Simulation summary

[HISS] Sn₃Si₃Ge₂ in Cm: formation energy referenced to the C2/m phases of Si₃Ge and Sn₃Ge = 92.97 meV atom⁻¹